First-principles data

Formula  Symmetry  measured  Functional  Formation enthalpy [eV per atom]
tetragonal Ba2Na2KH5Br2  I4/mmm, #139  -  r2SCAN  -1.0
hexagonal GaBa3N3  P63/m, #176  -  r2SCAN  -0.7
cubic TcAs2  Im-3m, #229  -  r2SCAN+rVV10  -0.2
Ba4GeSiAs8  I-4  -  r2SCAN+rVV10  -0.9
monoclinic GaCl3  P21/c, #14  GaCl3 (phase not stated): formation enthalpy -524.7 kJ/mol, or -1.36 eV/atom (298 K)  optB86b-vdW  -1.3
TlTa8W6Si14N35  P-6  -  r2SCAN  -1.1
orthorhombic Sn3Yb9Na2O4  Cmmm, #65  -  r2SCAN+rVV10  -1.8
monoclinic GaZn2Sr2LiN4  P21/m, #11  -  r2SCAN  -0.6